Q: What does GGA-PBE give for NbAu (space group P4/mmm, #123)?
A: The density of states within about 0.2 eV of the Fermi energy is 0.993 states/eV per atom and the mean Fermi speed is 5.112 10⁵ m/s.

Task: estimate the LDA result for a nanosheet of GaBCO (on the lattice of AlBCO) (remark: doubtful).
Answer: ionization potential (IP) 6.7 eV

Task: estimate the GGA-PBE result for a nanosheet of HfSeTe.
Answer: a 3.871 Å, average nearest-neighbor distance 2.756 Å and thickness between the outermost atoms 3.337 Å

Q: What does GGA-PBEsol give for Cu₃Mn₃PSb₂ (space group P3m1, #156)?
A: The D_calc is 6.982 g/cc, the average nearest-neighbor distance is 2.465 Å, the a is 4.138 Å, the c-axis length is 10.10 Å and the ⟨d⟩ from the P site to its 4 NNs is 2.454 Å.